With r2SCAN+rVV10, we obtain for vacancy-compensated Si-doped rocksalt Zn0.67Mg0.33O (Si on 4.17% and vacancies on 4.17% of all cation sites) (0 GPa, Zn28Mg16Si2O48 quasirandom supercell, single configuration) an average Bader charge per Zn atom of 1.33 e, an average Bader charge per Mg atom of 1.75 e, an average Bader charge per Si atom of 3.29 e and an average Bader charge per O atom of -1.49 e.
Calculations on zinc blende ZnO with Ge on 2.08% of the cation sites and compensating vacancies on 2.08% of the cation sites (stress-free, one quasi-random Zn46GeO48 cell) with r2SCAN+rVV10 yield an average Bader charge per Zn atom of 1.28 e, an average Bader charge per Ge atom of 2.42 e and an average Bader charge per O atom of -1.28 e.
Calculations on ZnO, layered hexagonal, buckling suppressed by constraint, cation-site dopants Li (16.7%) and Sc (16.7%) (0 GPa, Zn32Li8Sc8O48 quasirandom supercell, single configuration) with r2SCAN+rVV10 yield an average Bader charge per Zn atom of 1.30 e, an average Bader charge per Li atom of 0.90 e, an average Bader charge per Sc atom of 2.04 e and an average Bader charge per O atom of -1.36 e.